First-principles data

DFT-LDA gives the point defect Sn_Si (site 5 of 5) in Co4NiSi10 (space group R-3m) (Sn doping level: 3.33%) a lattice parameter along the a axis of 3.752 angstrom, a unit-cell parameter c of 46.15 angstrom, a ⟨d⟩ from the doped site to its 10 NNs of 2.598 angstrom and a change in average atomic volume of 1.806 %.
r2SCAN meta-GGA gives the neutral point defect V_Hf (site 1 of 2) in ordered HfMo0.5W0.5O5 (space group Cm) (28-atom supercell, elemental reference states) (remark: doubtful: it includes the strain energy of another functional's geometry) a defect formation enthalpy ΔH_f of 14.8 eV.
PBE+D3(BJ) predicts that I-Cu2WS4 (space group I-42m) has an orientationally averaged effective hole mass (harmonic average) of 0.938 m_e.
PET-OMat-S (machine-learned potential) predicts that a neutral W vacancy in WMoS3Te (space group P3m1) (24-atom cell, from the pure elements) (remark: doubtful: it includes the strain energy of another functional's geometry) has a defect formation enthalpy ΔH_f of 2.9 eV.
optB88-vdW predicts that the (010) surface of PdIn2 (space group I4/mmm) (3.7 Å film) has a work function Φ of 3.7 eV.
r2SCAN meta-GGA gives Ge6NbTa2 (space group C222) (remark: doubtful: it includes the strain energy of another functional's geometry) a formation enthalpy of -0.3 eV per atom.
WC gives the (001) surface of CoFe2Pt (space group Cmcm) (4.1 Å thick film) a near-Fermi-level density of states (DOS, window half-width ≈ 0.2 eV) of 0.793 states/eV per atom, a spin polarisation of the electronic states near the Fermi level of -51.72 % and a maximum atom-resolved spin moment of 3.131 μ_B.
PBE0@PBE predicts that Ge substituting for B in calcite LuBO3 (space group R-3c) (1 in 6) (remark: doubtful) has a theoretical largest energy gap near the Fermi level of 2.783 eV.
DFT (PBE) gives GeMgO3 (space group R32) a mean clamped-ion dielectric constant of 3.867, a long-wavelength index of refraction (isotropic average) of 1.966 and an extraordinary minus ordinary refractive index of 0.043. In the lab, GeMgO3 (phase not stated) shows a refractive index of 1.741 (at 589 nm, least principal value).
HSE06@PBE gives the (010) surface of monoclinic HfO2 (space group P2_1/c) (7.8 Å thick film) an electron affinity χ of 1.6 eV. Experiment gives HfO2 (phase not stated) an electron affinity of 2.7 eV.
DFT (PBE) gives the (0001) surface of low quartz (O2Si) (5.5 Å thick film) an E_vac − E_VBM of 8.2 eV. When O2Si (amorphous) is measured, the ionisation energy is 9.4 eV.
r2SCAN+rVV10 predicts that Bi substituting for Mg in MgZnCl4 (space group C2/m) (under +1.6% of biaxial strain in the (100) plane ({0001} on the underlying hexagonal axes), 1 in 6) has a theoretical largest energy gap near the Fermi level of 3.099 eV and a theoretical highest occupied to lowest unoccupied eigenvalue gap of 1.239 eV.